| Formula | Symmetry | System | Functional | Result |
|---|---|---|---|---|
| CdNiF₄ | No. 113 | - | r2SCAN+U | cell volume per atom 13 A^3/atom |
| GaCr3S6 | R3 | - | r2SCAN | net spin moment 0.9 μB/atom |
| Y4Os3Ga5 | Amm2 | - | r2SCAN | cell volume per atom 18 A^3/atom |
| LiFeSi₂O₆ | No. 4 | - | r2SCAN+U | formation energy per atom -2.5 eV atom⁻¹ |
| MnOsAs | No. 189 | - | PBE | theoretical density 11.85 g/cm^3; decomposition energy ΔE_d (compound minus competing phases) 276 meV/atom; E_coh per atom 4.98 eV atom⁻¹; DOS(E_F) 0.51 per eV per atom |
| LiHgPO₄ | No. 113 | - | r2SCAN+rVV10 | shear modulus 29 GPa; elastic modulus 80 GPa |
| LiTaN₂ | No. 166 | - | r2SCAN+rVV10 | bulk modulus B 155 GPa; shear modulus 108 GPa; elastic modulus 263 GPa |
| MnZn₂As₂ | No. 59 | transition: Néel | r2SCAN+rVV10 fit to orders | Curie-Weiss temperature from energy mapping -2208 K |